Computed values

At the GGA-PBEsol level, GaAlO3 (space group Cm, monoclinic) (+1.6% uniaxial strain parallel to [001]) shows a distance from Ga to its farthest first-shell neighbor of 2.051 Å and an average lateral strain of -0.540 %.